Computed values

DFT (LDA) run on InAl2P2As (Imm2) finished: computed band gap = 1.17 eV
optB88-vdW run on InN, (101̄0) facet, film thickness 15.5 Å (remark: doubtful: it includes the strain energy of another functional's geometry) finished: surface energy = 1.43 J/m²